First-principles data

At the DFT (PBEsol) level, ZrFeRhGa in F-43m, #216 shows a C44 of 94.83 GPa, a Hill-averaged Poisson ratio of 0.302, a longitudinal acoustic velocity (polycrystalline average) of 5.890 km s⁻¹, a transverse elastic wave velocity in the polycrystal of 3.135 km s⁻¹ and a Debye characteristic temperature from elastic data of 428.9 K.